DFT results

3C-SiC (No. 216), Nb substitutional on C, relaxed off-site Nb, interstitial–vacancy-like configuration, defect charge +3 by r2SCAN → smallest eigenvalue of the on-site force-constant matrix of Nb 24.8 eV/Å², on-site IFC of Nb (intermediate axis) 37.5 eV/Å², on-site force constant of Nb along the stiffest direction 37.5 eV/Å²
diamond cubic Si (Fd-3m), Nb on Si's site, charge -1, 2 unpaired electrons by HSE06 (remark: from a small supercell, whose images affect the defect strongly) → onsite force constant Φii of the niobium atom along any direction 13.8 eV/Å²
α-Al2O3, Nb substitutional on Al, net charge: -1, number of unpaired electrons: 3 by HSE06 → smallest eigenvalue of the on-site force-constant matrix of Nb 25.8 eV/Å², on-site IFC of Nb (intermediate axis) 31.4 eV/Å², on-site force constant of Nb along the stiffest direction 31.4 eV/Å²
MgO, Nb substitutional on Mg, defect charge of +3 by HSE06 → onsite force constant Φii of the niobium atom along any direction 33.1 eV/Å²